compound	symmetry	functional	result
triclinic C16H26Cl2N2O16	P-1	r2SCAN+rVV10	number of electrons in occupied 2p states per C atom 2.6; carbon 2p band centre (filled states only, valence band top at zero) -5.59 eV; number of electrons in occupied 1s states per H atom 0.6; hydrogen 1s band centre (filled states only, valence band top at zero) -6.01 eV; number of electrons in occupied 2p states per O atom 4.6; oxygen 2p band centre (filled states only, valence band top at zero) -4.03 eV
tetragonal CuGaCrO4	P4_122	r2SCAN+U	number of electrons in occupied 3d states per Cu atom 9.2; copper 3d band centre (filled states only, valence band top at zero) -3.73 eV; number of electrons in occupied 4s states per Ga atom 0.5; gallium 4s band centre (filled states only, valence band top at zero) -6.33 eV; number of electrons in occupied 4p states per Ga atom 0.7; gallium 4p band centre (filled states only, valence band top at zero) -4.70 eV
tetragonal SrEu2SbBr3	P4/mmm	r2SCAN+rVV10	number of electrons in occupied 5p states per Sb atom 4.3; E_F-referenced center of mass of the occupied Sb 5p partial DOS -2.19 eV; number of electrons in occupied 4p states per Br atom 5.5; E_F-referenced center of mass of the occupied Br 4p partial DOS -5.10 eV
tetragonal Hf4RhGa	I422	DFT-r2SCAN	number of electrons in occupied 4p states per Ga atom 2.6; E_F-referenced center of mass of the occupied Ga 4p partial DOS -2.76 eV
orthorhombic La4Ge2N	Cmce	DFT-r2SCAN	number of electrons in occupied 4p states per Ge atom 3.1; E_F-referenced center of mass of the occupied Ge 4p partial DOS -1.72 eV; number of electrons in occupied 2p states per N atom 3.9; E_F-referenced center of mass of the occupied N 2p partial DOS -3.19 eV
monoclinic LaAuTe2	Pm	r2SCAN+rVV10	number of electrons in occupied 5d states per La atom 1.9; number of electrons in occupied 4f states per La atom 0.2; lanthanum 4f band centre (filled states only, valence band top at zero) -1.61 eV; number of electrons in occupied 5d states per Au atom 9.7; gold 5d band centre (filled states only, valence band top at zero) -4.57 eV; number of electrons in occupied 5s states per Te atom 1.8
hexagonal UAuSn	P6_3/mmc	DFT-r2SCAN	number of electrons in occupied 5s states per Sn atom 1.3; E_F-referenced center of mass of the occupied Sn 5s partial DOS -7.85 eV; number of electrons in occupied 5p states per Sn atom 2.9; E_F-referenced center of mass of the occupied Sn 5p partial DOS -2.71 eV
triclinic C10H18N4O4S3	P-1	r2SCAN+rVV10	number of electrons in occupied 2p states per C atom 2.7; carbon 2p band centre (filled states only, valence band top at zero) -5.21 eV; number of electrons in occupied 1s states per H atom 0.7; hydrogen 1s band centre (filled states only, valence band top at zero) -5.22 eV; number of electrons in occupied 2p states per O atom 4.4; oxygen 2p band centre (filled states only, valence band top at zero) -4.34 eV
tetragonal Sr3Ca12Y	P4/mmm	DFT-r2SCAN	number of electrons in occupied 4d states per Y atom 2.4; E_F-referenced center of mass of the occupied Y 4d partial DOS -0.63 eV
PbFeO(BO3)	Pnma	r2SCAN+U	number of electrons in occupied 6s states per Pb atom 1.8; lead 6s band centre (filled states only, valence band top at zero) -5.54 eV; number of electrons in occupied 6p states per Pb atom 1.0; lead 6p band centre (filled states only, valence band top at zero) -2.83 eV; number of electrons in occupied 3d states per Fe atom 5.6; iron 3d band centre (filled states only, valence band top at zero) -5.69 eV
CsHg5Cl11	C2/m	r2SCAN+rVV10	number of electrons in occupied 5p states per Cs atom 6.0; cesium 5p band centre (filled states only, valence band top at zero) -5.81 eV; number of electrons in occupied 5d states per Hg atom 9.9; mercury 5d band centre (filled states only, valence band top at zero) -5.29 eV; number of electrons in occupied 3p states per Cl atom 5.6; chlorine 3p band centre (filled states only, valence band top at zero) -1.53 eV
monoclinic CrNb2Se4	C2/m	DFT-r2SCAN	number of electrons in occupied 3d states per Cr atom 4.8; E_F-referenced center of mass of the occupied Cr 3d partial DOS -2.33 eV; number of electrons in occupied 4d states per Nb atom 4.2; E_F-referenced center of mass of the occupied Nb 4d partial DOS -2.57 eV; number of electrons in occupied 4p states per Se atom 4.5; E_F-referenced center of mass of the occupied Se 4p partial DOS -3.81 eV
orthorhombic K2SrIn7	Cmcm	DFT-r2SCAN	number of electrons in occupied 3p states per K atom 6.0; E_F-referenced center of mass of the occupied K 3p partial DOS -15.27 eV; number of electrons in occupied 5s states per In atom 1.2; E_F-referenced center of mass of the occupied In 5s partial DOS -5.53 eV; number of electrons in occupied 5p states per In atom 2.2; E_F-referenced center of mass of the occupied In 5p partial DOS -2.43 eV
tetragonal Hf2Co2Pt2ZnAl	P-4m2	DFT-r2SCAN	number of electrons in occupied 3d states per Zn atom 10; E_F-referenced center of mass of the occupied Zn 3d partial DOS -7.38 eV; number of electrons in occupied 3p states per Al atom 2.6; E_F-referenced center of mass of the occupied Al 3p partial DOS -3.86 eV
orthorhombic VNiAs2	Pnma	DFT-r2SCAN	number of electrons in occupied 3d states per V atom 4.1; E_F-referenced center of mass of the occupied V 3d partial DOS -2.27 eV; number of electrons in occupied 3d states per Ni atom 8.9; E_F-referenced center of mass of the occupied Ni 3d partial DOS -2.56 eV; number of electrons in occupied 4s states per As atom 1.6; E_F-referenced center of mass of the occupied As 4s partial DOS -12.08 eV
LaPd4Ga8	I4/mmm	DFT-r2SCAN	number of electrons in occupied 5d states per La atom 2.3; E_F-referenced center of mass of the occupied La 5d partial DOS -2.76 eV; number of electrons in occupied 4f states per La atom 0.2; E_F-referenced center of mass of the occupied La 4f partial DOS -2.25 eV; number of electrons in occupied 4d states per Pd atom 9.2; E_F-referenced center of mass of the occupied Pd 4d partial DOS -3.75 eV
Sc2Ru5AlSi2	P4/mbm	DFT-r2SCAN	number of electrons in occupied 3p states per Si atom 2.6; E_F-referenced center of mass of the occupied Si 3p partial DOS -4.17 eV
monoclinic potassium trivanadate (KV3O8)	P2_1/m	DFT-r2SCAN	number of electrons in occupied 3p states per K atom 6.0; potassium 3p band centre (filled states only, valence band top at zero) -10.82 eV; number of electrons in occupied 3d states per V atom 2.9; vanadium 3d band centre (filled states only, valence band top at zero) -3.16 eV; number of electrons in occupied 2p states per O atom 4.7; oxygen 2p band centre (filled states only, valence band top at zero) -2.23 eV
monoclinic Y6GaAs2Se3	C2/m	DFT-r2SCAN	number of electrons in occupied 4d states per Y atom 2.0; number of electrons in occupied 4s states per Ga atom 1.2; E_F-referenced center of mass of the occupied Ga 4s partial DOS -6.07 eV; number of electrons in occupied 4p states per Ga atom 2.5; E_F-referenced center of mass of the occupied Ga 4p partial DOS -1.17 eV; number of electrons in occupied 4s states per As atom 1.5
triclinic C11H16Cu3N6OS3	P-1	r2SCAN+rVV10	number of electrons in occupied 3d states per Cu atom 9.6; copper 3d band centre (filled states only, valence band top at zero) -2.08 eV; number of electrons in occupied 2p states per C atom 2.7; carbon 2p band centre (filled states only, valence band top at zero) -6.28 eV; number of electrons in occupied 2p states per O atom 4.5; oxygen 2p band centre (filled states only, valence band top at zero) -5.21 eV
monoclinic Y3Ru2Ga4	C2/m	DFT-r2SCAN	number of electrons in occupied 4d states per Y atom 2.0; E_F-referenced center of mass of the occupied Y 4d partial DOS -1.94 eV; number of electrons in occupied 4d states per Ru atom 7.4; E_F-referenced center of mass of the occupied Ru 4d partial DOS -1.92 eV; number of electrons in occupied 4s states per Ga atom 1.1; E_F-referenced center of mass of the occupied Ga 4s partial DOS -6.66 eV
Ca6AuZn	I4/mmm	DFT-r2SCAN	number of electrons in occupied 5d states per Au atom 9.8; E_F-referenced center of mass of the occupied Au 5d partial DOS -4.59 eV; number of electrons in occupied 3d states per Zn atom 10; E_F-referenced center of mass of the occupied Zn 3d partial DOS -7.26 eV
orthorhombic KAuPuS3	Cmcm	r2SCAN+rVV10	number of electrons in occupied 3p states per K atom 6.0; potassium 3p band centre (filled states only, valence band top at zero) -13.61 eV; number of electrons in occupied 5d states per Au atom 9.5; gold 5d band centre (filled states only, valence band top at zero) -3.87 eV; number of electrons in occupied 6d states per Pu atom 2.5; number of electrons in occupied 5f states per Pu atom 5.1
tetragonal Zr6PtZn	I4/mmm	DFT-r2SCAN	number of electrons in occupied 4d states per Zr atom 3.1; E_F-referenced center of mass of the occupied Zr 4d partial DOS -1.56 eV; number of electrons in occupied 5d states per Pt atom 9.0; E_F-referenced center of mass of the occupied Pt 5d partial DOS -3.89 eV; number of electrons in occupied 3d states per Zn atom 9.9; E_F-referenced center of mass of the occupied Zn 3d partial DOS -7.49 eV